First-principles data

formula & symmetry & method & remark & energy of mixing from PbB2HfSe6 and PbAl2HfSe6 in the R-3 structure [meV/atom] \\
\hline
rhombohedral PbAlBHfSe$_{6}$ & R3 & r2SCAN & doubtful: the cell and its end members may not have kept one structure & 47.55 \\